According to LDA, Ge in Si(001) at −1% strain under I at Δμ = −0.2 eV has a surface energy per unit area of 0.361 J m-2, an averaged surface stress of -0.0560 N/m, a distance in Δμ to the closest phase boundary of 0.94 eV and a segregation energy (E<sub>segr</sub>) of -0.0302 eV.
At the r2SCAN, for its lowest face level, Eu<sub>2</sub>PaO<sub>4</sub>Cl in P4/mmm shows an E<sub>surf</sub> of 0.33 J m-2 and a work function Φ of 3.29 eV.
According to r2SCAN, Sb incorporated in Ge(001) at ε = −1.5% under H exposure with Δμ(H) = −0.45 eV has a surface energy per unit area of 0.875 J m-2, a clearing chemical potential of -0.633 eV, a distance in Δμ to the closest phase boundary of 0.18 eV and a segregation energy (E<sub>segr</sub>) of -1.85 eV.
According to DFT (r2SCAN), Ge incorporated in Si(001) at ε = +1.6% under Cl exposure with Δμ(Cl) = −0.05 eV has a surface energy per unit area of 0.427 J m-2, a clearing chemical potential of -1.01 eV and a distance in Δμ to the closest phase boundary of 0.96 eV.
At the PBEsol, for its lowest face level, BaPd2Ga2 in I4/mmm shows an E<sub>surf</sub> of 0.80 J m-2 and a work function Φ of 1.83 eV.
According to r2SCAN, for its lowest face, BaYS<sub>2</sub> in Fd-3m has an E<sub>surf</sub> of 0.52 J m-2 and a work function Φ of 1.71 eV.
According to r2SCAN, for its lowest face, ScRhP in P-62m has an E<sub>surf</sub> of 1.41 J m-2 and a work function Φ of 3.94 eV.
At the r2SCAN+rVV10, for its lowest face level, PdAuTe<sub>2</sub> in P4/mmm shows an E<sub>surf</sub> of 0.33 J m-2 and a work function Φ of 4.79 eV.